According to r2SCAN meta-GGA, OPPuZn [R-3m, No. 166] has a highest spin moment in any atom-centred sphere of 4.32 μB. At the r2SCAN meta-GGA level, Ca3Ir2La [C2/m, No. 12] shows a ΔE_f of -0.5 eV/atom. At the r2SCAN+rVV10 level, BaGePd2Se4 [I-42m, No. 121] shows an average Bader volume per Ba atom of 25.1 Å³, an average Bader volume per Pd atom of 22.6 Å³, an average Bader volume per Ge atom of 15.9 Å³ and an average Bader volume per Se atom of 26.8 Å³. At the r2SCAN meta-GGA level, ScTi5Zn6 [C2/m] shows a highest spin moment in any atom-centred sphere of 0.84 μB.